DFT results

| Formula | Space group | Case | Method | Remark | Formation energy [eV] |
|---|---|---|---|---|---|
| Cd$_2$HgSeTe$_2$ | #156 | neutral Hg-on-Se antisite defect, 24-site supercell, all Δμ = 0 relative to the elemental phases | PW91 | doubtful: it includes the strain energy of another functional's geometry | 3.0 |
| TiVCN | #160 | neutral H at an interstitial site, 28-site supercell, all Δμ = 0 relative to the elemental phases | DFT-PBE | - | 1.6 |